At the a mean-field microkinetic model on r2SCAN+rVV10//rev-vdW-DF2 (worse than guessing on published processes) level, Mo growth on Mo(110) by thermal ALD with sequential exposures to MoO2Cl2 and AlH3(N(CH3)3) (doses: 10 Pa for 2 s then 100 Pa for 10 s, with 5 s purges) (remark: this model missed its lab check; saturation is unsure, as dense layers rebuild the surface; no growth of Mo, with solid Al2O3 favoured; that may be false, as this functional puts deposition too far uphill; the co-reactant alone keeps depositing its own metal; not yet steady) shows a net Mo growth per cycle (100 °C) of 0.00 atoms/nm².